First-principles data

Calculations on Sr substituting for Hf complexed with Mg substituting for Hf (Sr_Hf–Mg_Hf) in ordered Hf₀.₅Zr₀.₅O₂ (Pc) (polar orthorhombic phase, Hf and Zr in alternate (001) planes, charge -1, spin 1/2, about C1 symmetry, nucleus: Sr with 7 O at 2.32 to 2.49 Å, part of the defect, 3.2 Å from the atom with the most spin) with PBEsol on HSE06 geometries (remark: this charge is never the stable one; the sign means little, as η is near 1) yield a ⁸⁷Sr quadrupole coupling e²Qq/h of -56.8 MHz. Calculations on a H interstitial defect complexed with Mg substituting for Ti (Hᵢ–Mg_Ti) in antiferrodistortive TiSrO₃ (charge 0, spin 1/2, about C1 symmetry, nucleus: Sr with 12 O at 2.61 to 2.92 Å, 2.81 Å from the atom with the most spin) with PBEsol on HSE06 geometries (remark: this charge is never the stable one; some of the distortion may be the host's own) yield a ⁸⁷Sr quadrupole coupling e²Qq/h of 14.9 MHz and a spin density integrated over the atom's Voronoi cell of -0.002 electrons. Calculations on Sr on Hf's site next to Sr on Hf's site in HfO2 (Pca21) (charge 0, spin 1, about C1 symmetry, nucleus: Sr with 8 O at 2.32 to 3.02 Å, part of the defect, 2.32 Å from the atom with the most spin) with HSE06 (remark: the electron may be partly the host's own) yield a ⁸⁷Sr quadrupole coupling e²Qq/h of 45.9 MHz, a η_Q of 0.65, a spin density integrated over the atom's Voronoi cell of 0.029 electrons, a l = 0 projected spin population in the atom's PAW sphere of 0.008 electrons, a net p-electron spin within the atom's projector augmented-wave sphere of 0.017 electrons and a d-orbital spin population in the atom's PAW sphere of 0.017 electrons.